Calculated properties

W3Te2Se4 (Cmcm) was studied in r2SCAN+rVV10, where its heat of formation equals -0.43 eV per atom.

Within r2SCAN, the (311) surface of NiCoRh4O8 (F-43m) (remark: may be polar) is found to have a surface energy of 1.67 J/m^2.

CuGe8Se8 (R3m) was studied in r2SCAN+rVV10, where its magnetization M equals 0.00 μB/atom.

Within r2SCAN, MoZnO4 (P-1) is found to have a crystal density of 4.34 g/cc, an energy relative to competing phases of -24 meV atom⁻¹ and an E_coh per atom of 5.06 eV per atom. In experiments on MoZnO4 (P-1), the density is 4.34 g/cm³.

Within r2SCAN, SrRb3IO6 (R-3c) is found to have a heat of formation of -1.59 eV per atom.

Ti2Al18Ga4NiMg2Na2O41 (Cm) was studied in HSE06, where its calculated Eg equals 1.33 eV.

Within r2SCAN+rVV10, Y2LiKGe2S6 (P-1) is found to have a mean atomic volume of 24.2 Å3/atom.

Within r2SCAN, Cu6Ni2Tb3CsSi6As2 (P-4m2) is found to have a compression modulus of 78 GPa.

Within BEEF-vdW, MoWO6 (Pmn21) is found to have a crystal density of 5.46 g/cc and an energy relative to competing phases of 39 meV atom⁻¹.

Within PBEsol, Sn2V2TaC2 (P-3m1) is found to have a mean atomic volume of 14.2 Å3/atom.

MgCu3Li3Te4 (R3m) was studied in r2SCAN, where its ε_elec from r2SCAN equals 10.01.

Within r2SCAN, Hf3GaN2 (P63/mmc) is found to have a heat of formation of -1.43 eV per atom.

Pt3IrS4 (Cmmm) was studied in r2SCAN, where its shear modulus μ equals 36 GPa and its Young's modulus E equals 98 GPa.

Within r2SCAN, Nb3Cr3C (Fd-3m) is found to have a specific surface energy of the easiest face in its most favourable termination of 2.39 J/m^2 and a Φ (lowest-energy face, lowest-energy termination) of 4.03 eV.

RuTeSe (P213) was studied in evGW0, where its calculated Eg equals 0.49 eV.

The (01-1) facet of Nb2ZrCl6 (P-1) was studied in r2SCAN+rVV10, where its surface energy equals 0.28 J/m^2.